| crystal | symmetry | case | functional | min. optical phonon freq. at Γ (imag. as negative) [cm⁻¹] |
|---|---|---|---|---|
| NiAs-type ScTe | P63/mmc | +2.4% uniaxial strain along [0001], other dimensions held | r2SCAN meta-GGA | 113.7 |